Computed values

[DFT (PBEsol)] monoclinic Mg2Ag4Ga2OF13 (No. 6), far pair (remark: doubtful: the reference from which the result counts may be unsound): binding energy E_b of the defect pair (negative for attraction) = 0.683 eV
[DFT (PBEsol)] triclinic Ag3AuHg4S4 (No. 2) (remark: doubtful: it relaxed to a cell whose proportions differ from the given one's by over 8%): average ε_∞ = 11.24, static refractive index n(0) averaged over directions = 3.352
[rev-vdW-DF2] tetragonal HfVGe (No. 129), (1 0 0) slab, 3.7 Å film: WF = 4.07 eV
[HISS] cubic LiNi2Si (No. 225), (1 1 0) slab, 9.7 Å film: WF = 3.94 eV
[DFT-LDA] InAl2P2Sb (Cm), Se substituting for P (next to 2 Al and 2 In), 12.5% Se: computed largest gap near E_F = 0.881 eV, computed energy gap between occupied and unoccupied states = 0.000 eV
[rev-vdW-DF2] TiGeTe6 (C2/m), sheet, 1 layer (remark: doubtful: it includes the strain energy of another functional's geometry): ΔH_f = -0.19 eV per atom
[r²SCAN+SOC] hexagonal Zr2V3Pt (No. 194), (10-10) slab, 4.4 Å film: WF = 3.41 eV
[DSH] monoclinic indium digermanate, Si_Ge, 10% Si: computed largest gap near E_F = 5.537 eV, computed energy gap between occupied and unoccupied states = 5.537 eV; vs lab value: undoped In2Ge2O7 (C2/m): band gap = 4.43 eV
[v2-sregTM] trigonal Hf2VC3 (No. 164), (10-10) slab, 8.2 Å film: electronic DOS in a window of about ±0.2 eV centered on the Fermi energy = 0.467 states/eV per atom
[DFT (PBEsol)] Ti10Sn7 (P-31m): bulk modulus B = 116 GPa
[BEEF-vdW] tetragonal Mn3CuIn4 (No. 139) (remark: not the ground state): magnetic moment per atom = 1.23 μ_B/atom
[HSE06 hybrid DFT] CaFeO2Cl (C2/m), (100) surface, 4.7 Å film (remark: not the ground state; doubtful): conduction band minimum below the vacuum level = 4.86 eV
[DFT (PBEsol)] spinel Yb2MnSe4, Mn_Yb^0, 28-atom cell, from the pure elements (remark: doubtful): formation energy = 2.95 eV
[PET-OMAD-S (machine-learned potential)] InGa4AlSb6 (P2), neutral In-on-Ga antisite (site 2 of 2), 24-atom cell, from the pure elements: formation energy = 0.19 eV
[PET-OMAD-S+D3(BJ) (machine-learned potential)] KBiSSe (R3m), (11-20) surface, 4.2 Å film: specific surface energy = 0.49 J/m2
[HSE06 hybrid DFT] monoclinic silicon(IV) oxide (No. 9), Ge_Si (site 2 of 2), 1 in 16: computed largest gap near E_F = 7.159 eV, computed energy gap between occupied and unoccupied states = 7.159 eV; vs lab value: undoped SiO2 (quartz, P3121): band gap = 9.0 eV (approximate)
[r2SCAN meta-GGA] Au (C2/m), (110) surface, 9.9 Å film: specific surface energy = 0.82 J/m2; vs lab value: Au (fcc, Fm-3m): mean surface energy = 1.4 J/m² (solid surface tension)
[r2SCAN meta-GGA] tetragonal LaTi2Ga4 (No. 139), (1 0 1) slab, 12.7 Å film: WF = 4.39 eV
[HSEsol+SOC] hexagonal Na3Sr3Sb2Bi (No. 189), (10-10) slab, 7.1 Å film: conduction band minimum below the vacuum level = 2.58 eV
[DFT (PBEsol)] rhombohedral CoPt3Cu3 (No. 160), (11-20) slab, 6.6 Å film: WF = 4.90 eV
[DFT (PBEsol)] monoclinic Ta2W3Mo2 (No. 12): electronic DOS in a window of about ±0.4 eV centered on the Fermi energy = 0.537 states/eV per atom
[rVV10] monoclinic Mo3S3SeTe2 (No. 8): electron effective mass = 0.77 mₑ
[sX-LDA] Rb2PdCl3I (Amm2), (110) surface, 8.2 Å film: conduction band minimum below the vacuum level = 3.94 eV
[HSE06 hybrid DFT] orthorhombic NaCu3ZrTe2S2 (No. 35): computed bandgap = 2.28 eV
[PET-OMat-S (machine-learned potential)] scheelite-type holmium vanadate, (0 0 1) slab, 11.1 Å film: specific surface energy = 0.64 J/m2
[r²SCAN-L] tetragonal BaFe2Se4 (No. 87) (remark: not the ground state; doubtful): electronic DOS in a window of about ±0.4 eV centered on the Fermi energy = 0.880 states/eV per atom
[SevenNet-l3i5 (machine-learned potential)] tetragonal La2Ir3AgGa4 (No. 115), V_Ga^0 (site 2 of 3), 30-atom cell, from the pure elements: formation energy = 1.84 eV
[DFT (PBEsol)] cubic Mo3Ir (No. 223), Ga_Ir, 1 in 8: energy of substitution = -0.37 eV
[HISS] Mn4FePtNi4, (110)-oriented film, about 9 Å thick (on the ordered crystal's own axes), with Pd for the outermost Mn: magnetic moment per atom = 2.00 μ_B/atom
[PET-MAD-S 1.6 (machine-learned potential)] monoclinic Sc6As2SeS (No. 6): ΔH_f = -1.40 eV per atom
[HSE06 hybrid DFT] tetragonal Zr3Ti2N5 (No. 139), Ti_Zr^0 (site 2 of 2), 50-atom cell: electronic DOS in a window of about ±0.4 eV centered on the Fermi energy = 0.339 states/eV per atom
[DFT (PBEsol)] orthorhombic InGa4N5 (No. 44), V_N^0 (next to 2 Ga and 2 In), 30-atom cell, from the pure elements: formation energy = 2.27 eV